In4As3S in No. 121; r²SCAN+rVV10; EFG Vzz (In) 9.94 ×10²¹ V/m²; EFG asymmetry parameter η at the In site 0.01; modulus of the indium nuclear quadrupole coupling e²Qq/h 186 MHz; highest ν_NQR(In) 30.9 MHz; EFG Vzz (S) -0.33 ×10²¹ V/m²; EFG asymmetry parameter η at the S site 0.00